r2SCAN+rVV10 gives a gain peak (mostly the antisymmetric C-H stretch of CH3 bonded to C) in the infrared difference spectrum (after less before, reacting groups only, field normal to the surface, 20 cm-1 line width) of the step O-MoCl4* + AlEt3 → O-MoEtCl3* + AlEt2Cl (earlier: MoCl5 binds at O-H and loses Cl as HCl) on alpha-cristobalite SiO2 (101) surface carrying 4.9 × 10¹⁴ single silanols/cm² (slab model with a cell area of 1.6 nm²) (remark: such values missed their lab check in r2SCAN+rVV10; the product may have lower forms) a harmonic vibrational frequency of 3083 cm^-1.